Calculated properties

Formula & Space group & System & Theory & Result \\
\hline
tetragonal Cu3VO4 (copper(I) orthovanadate) & No. 121 & - & r2SCAN & electronic permittivity by r2SCAN 10.05 \\
monoclinic Hg2As3Br & No. 15 & start: r²SCAN & GW (G0W0 from r2SCAN) & theoretical band gap 1.6 eV \\